Within PBEsol, ZnBe2MgSe3S (Cm, no. 8) is found to have an electron band mass of 0.29 m0. HfMoGe (Pnma) (+3% biaxial strain in the (100) plane) was studied in SevenNet-l3i5 (machine-learned potential), where its elastic strain energy equals 16.17 meV/atom and its avg. in-plane stress (+ = tension) equals 4.948 GPa.